Task: estimate the r2SCAN+rVV10//rev-vdW-DF2 result for Al(acac)Cl* + Cl* formation from Al(acac)Cl$_2$* at the Al/Ni-terminated (110) facet of NiAl (acac: acetylacetonate) (remark: the same calculation in rev-vdW-DF2 missed its lab check).
Answer: activation barrier from the adsorbed reactant 0.03 eV and energy of the transition state relative to the gas-phase reactant -1.11 eV

Task: estimate the HSE06 on r2SCAN geometries result for an O atom (bonded to 1 In and 2 Ga; 3.86 Å from the defect) at interstitial H (charge +1; as a hydroxyl; nearest metals Ga at 2.5 Å, Ga at 2.5 Å, Zn at 2.6 Å, In at 2.9 Å and In at 3.2 Å) in amorphous InGaZnO4 of low density (4.75 g/cm³) (remark: such values missed their lab check; a learned potential made the glass; the structure isn't a minimum in HSE06).
Answer: quadrupole coupling C_Q of ¹⁷O 5.58 MHz